Computed values

crystal	space group	functional	net magnetic moment [μB/atom]
LaBi$_{5}$O$_{9}$	Cm	r²SCAN+rVV10	0.00